r2SCAN+rVV10 predicts that a surface O atom (bonded to 2 Hf, and to Hf of the adsorbate; level with the adsorbate-free surface's top heavy atom) beside intact adsorbed HfCl4 on clean monoclinic HfO2(-111) surface (adsorbed at a surface density of 0.76 × 10¹⁴ per cm²) (remark: partly dissociated, with a bond stretched by over 18%) has a shortest O-Hf bond distance of 2.15 Å, a maximum O–Hf bond length of 2.21 Å and a substrate–adsorbate bond distance d(O–Hf) of 1.99 Å.